First-principles data

Cr-Pd-Ag-Au compound Cr2Pd2AgAu3 in Fmmm, No. 69
functional: r²SCAN
volume: 16.2 A^3/atom

ordered Mg0.5Cd0.5Te in P-4m2, No. 115
functional: MS0
hole eff. mass (directional harmonic avg.): 0.366 m_e